Simulation summary

Formula; Method; Remark; Result
Cu3Au(111)–CaCO3(10−14) (calcite type) interface; r2SCAN+rVV10; -; spacing 2.24 Å
Au(111)–LaScO3(100) (orthorhombic perovskite type) interface; r2SCAN+rVV10; -; spacing 2.14 Å
OsB2 deposited on 3C-SiC(100); r2SCAN meta-GGA; -; interface energy 2.44 J/m²
InAs0.5625Sb0.4375/InAs interface on a (001) InP0.4375Sb0.5625 substrate; HSE06+SOC; a layer has next to no gap; "electron barrier from the first layer into the second -0.207 eV; hole barrier from the first layer into the second 0.216 eV; calculated first layer's gap 0.030 eV; calculated second layer's gap 0.039 eV"
crystalline Tc3Ta on amorphous HfO2 with 2 O/nm² between them; r2SCAN meta-GGA; "a learned potential made the glass; this method failed its lab check"; effective work function 4.267 eV
MoTeS/MoTe2 van der Waals heterostructure; r2SCAN+rVV10 with HSE06 band edges; this method failed a lab check: barrier for holes; hole barrier from the lower sheet into the upper 1.008 eV
V2AlC(0001) deposited on Ta3N5(110); r2SCAN+rVV10; this method failed a lab check: work of separation; work of separation 3.36 J/m²
YP(100) deposited on AgInTe2(001); r2SCAN+rVV10; -; "shortest distance across 2.50 Å; interface dipole -1.43 eV"
NiAl(110)–VSi2(11−21) (C40 type) interface; r2SCAN+rVV10; -; "work of separation 2.80 J/m²; work of adhesion (at most twice the metal's surface energy) 2.80 J/m²; spacing 1.96 Å"
HfRu deposited on InAs(100); r2SCAN meta-GGA; -; interface energy 0.88 J/m²
ZrS2(0001) on Bi2GeTe4(0001); r2SCAN+rVV10 with HSE06 band edges; -; valence offset (film less substrate) -1.50 eV
Sr(001) on Ti-ended TiB2(0001) (aluminium diboride structure); r2SCAN+rVV10; -; "work of separation 1.77 J/m²; work of adhesion (at most twice the metal's surface energy) 0.84 J/m²; contact angle 0 degrees; spacing 2.95 Å"
In0.0625Ga0.9375Sb/InAs0.875Sb0.125 interface on a (001) GaSb substrate; HSE06+SOC; -; "electron barrier from the first layer into the second -0.812 eV; hole barrier from the first layer into the second 0.448 eV; calculated first layer's gap 0.499 eV; calculated second layer's gap 0.135 eV"
Pa-3 PdSb2(100) on P21/c ZrO2(11-1); r2SCAN+rVV10 with HSE06 band edges; this method failed a lab check: a barrier's change between two metals on one substrate; "electron barrier 1.70 eV; hole barrier 3.50 eV"
Rh(111) on LaScO3(100) (orthorhombic perovskite structure); r2SCAN+rVV10 with HSE06 band edges; -; electron barrier 2.81 eV
MnIr(101) deposited on BaGeO3(001); r2SCAN+rVV10; -; "shortest distance across 2.13 Å; interface dipole 3.41 eV"